First-principles data

Task: estimate the ωB97X-D3(BJ) result for the gas-phase protonolysis TS for SiH(CH3)3 + CH3SH → SiH(CH3)2(SCH3) + CH4 (via the spin-singlet route).
Answer: breaking Si–C bond length 2.17 Å, Mayer bond order of the breaking Si–C bond 0.60, breaking H–S bond length 1.75 Å, Mayer bond order of the breaking H–S bond 0.39, r(Si–S) for the bond being formed 2.59 Å and Mayer bond index for the forming Si-S bond 0.49

Q: What does ωB97X-D3(BJ) give for the gas-phase protonolysis TS for SiClI(CH3)2 + HI → SiClI2CH3 + CH4 (via the spin-singlet route)?
A: The breaking Si–C bond length is 2.15 Å, the Mayer bond order of the breaking Si–C bond is 0.61, the breaking H–I bond length is 2.14 Å, the Mayer bond order of the breaking H–I bond is 0.34, the r(Si–I) for the bond being formed is 3.04 Å and the Mayer bond index for the forming Si-I bond is 0.42.